DFT results

r2SCAN meta-GGA predicts that HfZrTi (P63/mmc) has a colour CIELAB (L*) of 81, a colour CIELAB (a*) of -1, a colour CIELAB (b*) of 2 and a colour CIELAB (C*) of 2.
r2SCAN+U predicts that Rb3CuMn2Cl9 (C2/m, monoclinic) has a hole mass (at 3° from [10−1]) of 0.76 m_e, a hole mass (at 17° from [101]) of 2.6 m_e and a hole mass (along b) of 4.8 m_e.